Within r²SCAN+rVV10, the (1 0 0) facet of TaW7 (P4/mmm, no. 123) is found to have a surface energy of 3.84 J/m^2.
Within r²SCAN, the (1 3 -2) facet of V5C2 (P-1, no. 2) is found to have a surface energy of 3.10 J/m^2.
Within r²SCAN, the (1 5 1) facet of TiWB (Cmcm, no. 63) is found to have a surface energy of 3.39 J/m^2.
Within r²SCAN+rVV10, the (2 1 1) facet of chalcopyrite BeSnAs2 is found to have a surface energy of 1.02 J/m^2.
The (2 0 -1) facet of Gd4Ga2O9 (P2_1/c, no. 14) was studied in r²SCAN, where its surface energy equals 1.15 J/m^2.
Within r²SCAN+rVV10, the (001) surface of Ag2InGaTe2Se2 (C2) is found to have a surface energy of 0.65 J/m^2.
The (101) surface of Hg2GeSiP4 (I-4) was studied in r²SCAN (remark: may be polar), where its surface energy equals 0.71 J/m^2.
Within r²SCAN+rVV10, the (1 0 0) facet of ordered ZnTe0.25S0.75 (P-43m, no. 215) is found to have a surface energy of 0.71 J/m^2.
Within r²SCAN, the (10-13) facet of ErCuSe2 (P3m1, no. 156) is found to have a surface energy of 0.47 J/m^2.
Within r²SCAN, the (01-18) facet of CaZnTeS (R3m, no. 160) is found to have a surface energy of 0.42 J/m^2.
Within r²SCAN+rVV10, the (1 3 0) facet of LaY2Te4 (Cmcm, no. 63) is found to have a surface energy of 0.59 J/m^2.
Within r²SCAN, the (10-10) facet of D019 Fe3Ga is found to have a surface energy of 1.75 J/m^2.
Within r²SCAN, the (1 0 3) facet of Mn3FeAl4 (P4/mmm, no. 123) is found to have a surface energy of 1.71 J/m^2.
Within r²SCAN, the (0001) facet of C14 TaCr2 (no spin) is found to have a surface energy of 3.68 J/m^2.
Within r²SCAN, the (121) surface of V5GaC2 (Immm) is found to have a surface energy of 2.67 J/m^2.
Within r²SCAN+rVV10, the (0 1 0) facet of CaBi4S7 (Cm, no. 8) is found to have a surface energy of 0.68 J/m^2.
The (1 0 2) facet of AgZn2AlTe4 (I-42m, no. 121) was studied in r²SCAN, where its surface energy equals 0.33 J/m^2.
Within r²SCAN+rVV10, the (0 0 1) facet of Na2PtS2 (Cmc2_1, no. 36) is found to have a surface energy of 0.39 J/m^2.
Within r²SCAN, the (1 2 -1) facet of Mg2AuTaO6 (P2_1/m, no. 11) is found to have a surface energy of 0.85 J/m^2.
The (1 1 0) facet of DyV2Fe10 (Immm, no. 71) was studied in r²SCAN, where its surface energy equals 2.30 J/m^2.
The (1 1 1) facet of Sc3TiNi4 (P4/mmm, no. 123) (no spin) was studied in r²SCAN, where its surface energy equals 1.62 J/m^2.
Within r²SCAN, the (0 0 1) facet of CuMnHfS4 (Imma, no. 74) is found to have a surface energy of 0.48 J/m^2.
The (1 3 0) facet of Mg6Au (Cmcm, no. 63) was studied in r²SCAN, where its surface energy equals 0.84 J/m^2.
The (0 0 1) facet of Rh2Sn (Pnma, no. 62) was studied in r²SCAN+rVV10, where its surface energy equals 1.99 J/m^2.
The (0 0 1) facet of ZrVSi (P4/nmm, no. 129) was studied in r²SCAN, where its surface energy equals 2.09 J/m^2.
The (110) surface of YNi4Cu8 (I4/mmm) (no spin) was studied in r²SCAN, where its surface energy equals 1.85 J/m^2.
The (2 0 1) facet of Sb3S4Cl (C2/m, no. 12) was studied in r²SCAN, where its surface energy equals 0.06 J/m^2.
The (2 0 -1) facet of KTiPSe5 (C2/m, no. 12) was studied in r²SCAN+rVV10, where its surface energy equals 0.16 J/m^2.
The (100) surface of HgAl2S4 (I-4) was studied in r²SCAN+rVV10, where its surface energy equals 0.68 J/m^2.
The (10-12) surface of Ti2GeN (P63/mmc) was studied in r²SCAN, where its surface energy equals 1.84 J/m^2.
Within r²SCAN+U, the (1 0 0) facet of KNi3(PO4)(P2O7) (P2_1/c, no. 14) is found to have a surface energy of 0.38 J/m^2.
Within r²SCAN, the (-1 1 1) facet of ordered Hf0.75Ti0.25O2 (P-1, no. 2) is found to have a surface energy of 1.35 J/m^2.